Computed values

We ran r2SCAN on cubic molybdenum (Mo) [Im-3m] (compressed along the [111] axis, cell otherwise free to relax) and found that its distance between the Mo-Mo neighbours that the load stretches most (at 10% compressive strain) is 2.786 Å.